First-principles data

Task: estimate the r2SCAN meta-GGA result for monoclinic BaP₂ in No. 11.
Answer: formation enthalpy -0.92 eV per atom

Task: estimate the r2SCAN+U result for orthorhombic LiMgZnCoMn₂O₈ in No. 36.
Answer: formation enthalpy -2.00 eV per atom